Calculated properties

| Formula | Symmetry | System | Functional | Remark | Result |
|---|---|---|---|---|---|
| tetragonal tungsten silicide | I4/mmm | Ni(Si), 25% Ni doping, -3.6% biaxial strain in the (001) plane | revPBE | - | density of states N(E) averaged over approximately EF ± 0.4 eV 0.782 states/eV per atom |
| ordered Zr0.75Ti0.25N | P4/mmm | at a (001) biaxial strain of +0.75% | PW91 | - | density of states N(E) averaged over approximately EF ± 0.4 eV 0.389 states/eV per atom |
| Cs | P63/mmc | - | GGA-PBE | - | density of states N(E) averaged over approximately EF ± 0.4 eV 1.226 states/eV per atom |
| Co1 Mn1 Ni3 Pt3 | P4mm | - | GGA-PBE | - | density of states N(E) averaged over approximately EF ± 0.4 eV 1.153 states/eV per atom; spin polarization around the Fermi energy -39.60 %; highest spin moment of any atom 3.526 Bohr magnetons |
| C8 Nb1 W7 | Fm-3m | - | LAK | - | density of states N(E) averaged over approximately EF ± 0.4 eV 0.451 states/eV per atom |
| C1 In2 N1 Sc6 | Fm-3m | - | r²SCAN | - | density of states N(E) averaged over approximately EF ± 0.4 eV 0.319 states/eV per atom; G_Hill 89.58 GPa; Hill-averaged Young's modulus 210.8 GPa; maximum phonon frequency at Γ (simulation cell) 526.3 cm^-1; mixing enthalpy with respect to Pm-3m Sc3InN and Pm-3m Sc3InC -9.722 meV per atom |
| ZrS | Pmmn | Hf substituting for Zr, under +1% of biaxial strain in the (100) plane, 6.25% Hf | GGA-PBEsol | - | density of states N(E) averaged over approximately EF ± 0.4 eV 0.616 states/eV per atom |
| Sn5Ge3 | P-43m | - | GGA-PBEsol | doubtful | density of states N(E) averaged over approximately EF ± 0.4 eV 0.096 states/eV per atom |